Simulation summary

| Crystal | Space group | System | Method | Remark | Magnetic moment [μB per atom] |
|---|---|---|---|---|---|
| CeScSb | I4/mmm | (001) surface, 8.1 Å film | r²SCAN | - | 0.95 |
| LaFeSi2 | #63 | (001) face, 4.0 Å thick film | HSE06 | - | 0.71 |
| Fe4Pt5Ni | #123 | (110) face, 7.6 Å thick film | HISS | doubtful: the cells may be in different spin or electronic states, so their differences needn't come from the stated change | 1.64 |
| RbMgCrBr6 | #149 | (11-20) face, 13.3 Å thick film | HSE06 | - | 0.33 |